Calculated properties

With HSE, we obtain for a N–vacancy defect pair (N_O–v_O) in ferroelectric orthorhombic HfO2 (charge 0, spin 1/2, on the O site with 3 Hf at a mean 2.10 Å and the O site with 4 Hf at a mean 2.18 Å, about C1 symmetry, nucleus: Hf with 6 O at 2.06 to 2.26 Å and 1 N at 2.14 Å, 6.39 Å from the atom with the most spin) (remark: hardly checked against measurements for such a metal; the electron may be partly the host's own; the orbital term is left out, and may be large; the isotropic part lacks core polarization) a ¹⁷⁷Hf principal hyperfine coupling constant (smallest in magnitude) of 25.2 MHz, an intermediate-magnitude principal value of the ¹⁷⁷Hf hyperfine tensor of 25.8 MHz and a hafnium-177 hyperfine interaction tensor eigenvalue farthest from zero of 28.1 MHz.